Calculated properties

compound  system  method  remark  thermochemical threshold energy at 0 K [eV]
reaction Te(SH)(g) + e⁻ → Te(g) + SH⁺(g) + 2e⁻  -  ωB97M-V//ωB97X-D3(BJ)  not checked against measurements  12.65
production of NO⁻ plus Mo(CO)2 by dissociative attachment of a free electron to vapor-phase Mo(CO)2(NO)  -  CCSD(T)//ωB97X-D3(BJ)  not checked against measurements; some of this molecule's thresholds have a large triples correction; spin-contaminated; a ground state's spin is unsure  2.84
gas-phase dissociative ionization e⁻ + Ir(thd)(CO) → Ir(thd) + CO⁺ + 2 e⁻  thd: 2,2,6,6-tetramethyl-3,5-heptanedionato  B2GP-PLYP-D3(BJ)//ωB97X-D3(BJ)  not checked against measurements  17.30
gas-phase dissociative ionization e⁻ + GaCl(NEt2) → GaCl + NEt2⁺ (rearranged) + 2 e⁻  -  PBE0-D3(BJ)//ωB97X-D3(BJ)  not checked against measurements  5.97